Computed values

InGaZnO₄ (amorphous, low density, 5.53 g/cm³), O atom (bonded to 1 In, 1 Ga and 1 Zn; 3.37 Å from the defect) at an O vacancy holding one H (charge -1; as H on metal; the missing O was bonded to 1 Ga and 2 Zn; nearest metals Ga at 1.6 Å, Zn at 2.4 Å, Zn at 2.8 Å, Zn at 3.3 Å and Ga at 3.3 Å) / LAK on r²SCAN geometries (remark: such values missed their lab check; a learned potential made the glass; metals trap two of the electrons, and in HSE06 such forms are almost never as stable as charge +1) / ¹⁷O quadrupole coupling constant (C_Q): 5.03 MHz